DFT results

According to CHGNet 0.3.0 (machine-learned potential), BeSiZr (P63/mmc) (-0.75% biaxial strain in the (10-10) plane) has an energy relative to the unstrained cell of 0.848 meV/atom and a mean in-plane stress, positive in tension of -1.264 GPa. At the PBE level, a sheet of SnO (+1% biaxial strain in its plane) shows an energy relative to the unstrained cell of 0.647 meV/atom and a mean in-plane stress, positive in tension of 0.321 N/m. At the MEAM (force field) level, CoMn2Ni (Pmmm) (-1.5% biaxial strain in the (001) plane) shows an energy relative to the unstrained cell of 4.430 meV/atom and a mean in-plane stress, positive in tension of -4.119 GPa. At the PET-OMAD-S (machine-learned potential) level, LuO3Y (P3m1) (-1% biaxial strain in the (0001) plane) shows an energy relative to the unstrained cell of 0.791 meV/atom and a mean in-plane stress, positive in tension of -0.870 GPa. According to PET-OMat-S (machine-learned potential), NbO8ScTaY (P2) (-3.6% uniaxial strain along [001], other dimensions held) has an energy relative to the unstrained cell of 13.95 meV/atom and a uniaxial stress, positive in tension of -10.10 GPa. At the r2SCAN+D3(BJ) level, ordered GaSe0.625S0.375 (P3m1) (-1% biaxial strain in the (0001) plane) shows an energy relative to the unstrained cell of 1.995 meV/atom and a mean in-plane stress, positive in tension of -1.391 GPa. According to PBEsol, Ba2O6SnTi (P4/mmm) (+2% biaxial strain in the (001) plane) has an energy relative to the unstrained cell of 10.02 meV/atom and a mean in-plane stress, positive in tension of 5.941 GPa. According to SevenNet-0+D3(BJ) (machine-learned potential), HgMnSe2 (Cm) (+2% uniaxial strain along [001]) has an energy relative to the unstrained cell of 0.912 meV/atom and a uniaxial stress, positive in tension of 0.559 GPa. At the r2SCAN level, a sheet of In6TeSSe4 (+3.2% uniaxial strain in its plane, at right angles to a shortest lattice vector) shows an energy relative to the unstrained cell of 5.647 meV/atom and a uniaxial stress, positive in tension of 1.599 N/m. At the PET-OMAD-S+D3(BJ) (machine-learned potential) level, InGaSe2 (P-3m1) (+2.4% biaxial strain in the (0001) plane, other dimensions held) shows an energy relative to the unstrained cell of 9.067 meV/atom and a mean in-plane stress, positive in tension of 2.283 GPa. According to CHGNet 0.3.0 (machine-learned potential), HfTaSi (Amm2) (-1.5% uniaxial strain along [010]) has an energy relative to the unstrained cell of 0.807 meV/atom and a uniaxial stress, positive in tension of -0.949 GPa. At the SevenNet-l3i5 (machine-learned potential) level, Na3O4V (I-42m) (+1.6% biaxial strain in the (001) plane) shows an energy relative to the unstrained cell of 1.073 meV/atom and a mean in-plane stress, positive in tension of 0.674 GPa. At the PET-OMAD-S (machine-learned potential) level, C5Hf2WZr2 (R-3m) (+1% biaxial strain in the (0001) plane) shows an energy relative to the unstrained cell of 3.570 meV/atom and a mean in-plane stress, positive in tension of 4.723 GPa. At the rigid-ion Morse (force field) level, cubic perovskite BaO3Ti (-0.75% biaxial strain in the (110) plane) shows an energy relative to the unstrained cell of 1.590 meV/atom and a mean in-plane stress, positive in tension of -2.678 GPa. According to PET-MAD-S 1.6+D3(BJ) (machine-learned potential), Ge2Sn (P-6m2) (+2% biaxial strain in the (0001) plane) has an energy relative to the unstrained cell of 7.639 meV/atom and a mean in-plane stress, positive in tension of 2.237 GPa. According to LDA, Na2TaNbO6 (R-3) (-3% uniaxial strain along [0001], other dimensions held) has an energy relative to the unstrained cell of 8.605 meV/atom and a uniaxial stress, positive in tension of -8.148 GPa. According to r2SCAN, C2Ca3Cd2Hf3 (P-4m2) (+1.5% biaxial strain in the (001) plane) has an energy relative to the unstrained cell of 4.601 meV/atom and a mean in-plane stress, positive in tension of 2.288 GPa. According to PET-OMAD-S (machine-learned potential), AuAg3In (R3m) (-3% biaxial strain in the (0001) plane) has an energy relative to the unstrained cell of 16.50 meV/atom and a mean in-plane stress, positive in tension of -5.087 GPa. At the GFN1-xTB (tight binding) level, Ga2AlAs3 (Imm2) (+1.5% biaxial strain in the (001) plane, other dimensions held) shows an energy relative to the unstrained cell of 3.889 meV/atom and a mean in-plane stress, positive in tension of 1.696 GPa. At the CHGNet 0.3.0 (machine-learned potential) level, ordered Cd0.25Zn0.75Te (P3m1) (+1.2% biaxial strain in the (0001) plane) shows an energy relative to the unstrained cell of 1.176 meV/atom and a mean in-plane stress, positive in tension of 0.480 GPa. At the LDA level, NbBr4 (C2/m) (+4.5% biaxial strain in the (100) plane, other dimensions held) shows an energy relative to the unstrained cell of 20.88 meV/atom and a mean in-plane stress, positive in tension of 2.466 GPa. According to GFN1-xTB (tight binding), hexagonal-diamond Ge (P63/mmc) (+1.6% uniaxial strain along [11-20]) has an energy relative to the unstrained cell of 1.536 meV/atom and a uniaxial stress, positive in tension of 1.347 GPa. At the EAM (force field) level, AlCu (R-3m) (-0.5% biaxial strain in the (10-10) plane) shows an energy relative to the unstrained cell of 0.553 meV/atom and a mean in-plane stress, positive in tension of -1.343 GPa. At the GFN1-xTB (tight binding) level, Al3Ga2NP4 (Cm) (-0.5% biaxial strain in the (100) plane) shows an energy relative to the unstrained cell of 0.449 meV/atom and a mean in-plane stress, positive in tension of -0.736 GPa. At the PET-OMat-S (machine-learned potential) level, ordered PbHf0.5Ti0.5O3 (I4/m) (-2.25% biaxial strain in the (001) plane, other dimensions held) shows an energy relative to the unstrained cell of 16.31 meV/atom and a mean in-plane stress, positive in tension of -9.177 GPa. At the PBEsol level, ordered Mg0.25Zn0.75S (P3m1) (+2% biaxial strain in the (0001) plane) shows an energy relative to the unstrained cell of 6.290 meV/atom and a mean in-plane stress, positive in tension of 2.580 GPa. At the PBE level, C4Si3Ti (P3m1) (+0.8% biaxial strain in the (0001) plane) shows an energy relative to the unstrained cell of 1.986 meV/atom and a mean in-plane stress, positive in tension of 3.691 GPa. At the PET-OMat-S (machine-learned potential) level, ordered In0.5Al1.5O3 (Cm) (-2.25% biaxial strain in the (100) plane) shows an energy relative to the unstrained cell of 9.737 meV/atom and a mean in-plane stress, positive in tension of -6.564 GPa. At the MACE-MPA-0 (machine-learned potential) level, ordered CdS0.2Se0.8 (R3m) (+2% biaxial strain in the (001) plane) shows an energy relative to the unstrained cell of 5.107 meV/atom and a mean in-plane stress, positive in tension of 1.375 GPa. At the PET-OMAD-S (machine-learned potential) level, CoPdSi4 (P4/mmm) (+0.75% biaxial strain in the (001) plane) shows an energy relative to the unstrained cell of 0.711 meV/atom and a mean in-plane stress, positive in tension of 1.081 GPa. According to PET-OMat-S (machine-learned potential), FeTaO2Se2 (P2/m) (+0.75% uniaxial strain along [001]) has an energy relative to the unstrained cell of 0.235 meV/atom and a uniaxial stress, positive in tension of 0.657 GPa. At the MACE-MPA-0 (machine-learned potential) level, HfO6Pb2Ru (Fm-3m) (+2.25% uniaxial strain along [110]) shows an energy relative to the unstrained cell of 3.165 meV/atom and a uniaxial stress, positive in tension of 3.319 GPa.